r²SCAN run on defect chalcopyrite mercury gallium sulfide, (103)-oriented surface finished: surface energy = 0.54 J/m^2
r²SCAN run on orthorhombic Zr-Co-Bi compound Zr15Co13Bi15 [#44] finished: ΔEf = -0.39 eV/atom
r²SCAN run on tetragonal RbNa2Ba2H5Br2 [#139] finished: bulk modulus = 24 GPa
r2SCAN+rVV10 run on rhombohedral Ba2Mg(BO3)2 [#166] finished: total magnetic moment per atom = 0.00 Bohr magnetons per atom
r2SCAN+rVV10 run on orthorhombic LaAsS [#62] finished: atomic volume = 23.7 A^3/atom
HSE run on orthorhombic tantalum gallium silicide TaGaSi [#63] finished: ΔEf = -0.39 eV/atom
DD-r2SCANH with spin-orbit coupling run on Bi2O2S [Pnnm] finished: calculated band gap = 1.43 eV
r²SCAN run on trigonal gallium boride GaB6 [#164] finished: ΔEf = 0.33 eV/atom